First-principles data

r²SCAN+rVV10 predicts that CuNb2Se4 (P3m1) has an elastic constant C11 of 152 GPa, an elastic constant C12 of 44.4 GPa, an elastic constant C13 of 21.9 GPa, an elastic constant C33 of 91.7 GPa, an elastic constant C44 of 13.6 GPa and an elastic constant C14 of -0.7 GPa.